PBEsol+DMFT gives Ag4Au2TaNbSe3S5 (Pm) a calculated band-gap energy of 1.4 eV.
Experiment gives GeS2 (phase not stated) a band gap of 3.4 eV. HSE06 predicts that germanium disulfide (GeS2) (No. 33) has a calculated band-gap energy of 3.5 eV.
r²SCAN gives WNb2B6 (No. 166) a cell length a of 5.320 Å, a lattice parameter c of 9.981 Å, a density of 8.847 g/cm³ and a ⟨dNN⟩ of 1.967 Å.
PET-OMat-S (machine-learned potential) predicts that Sn5Ge4Si3 (No. 156) (remark: without LO-TO splitting) has a highest optical phonon frequency at Γ of 350 cm⁻¹.
rev-vdW-DF2 gives Tl3Ca3SeS2Cl3 (No. 8) (remark: doubtful: it includes the strain energy of another functional's geometry) an E_form of -1.7 eV per atom.
r²SCAN+rVV10 predicts that Hg2STe (No. 115) ((001) plane strained biaxially by +1%) has a total energy per atom referenced to zero strain of 0.652 meV/atom and an average in-plane stress (tensile positive) of 0.367 GPa.
PET-OMAD-S (machine-learned potential) gives PbCa2SrTeSe3 (No. 6) a volume per atom of 29 Å³/atom.
LDA predicts that Zn2Ti3Hf (No. 99) has a density of states within about 0.2 eV of the Fermi energy of 1.024 states/eV per atom.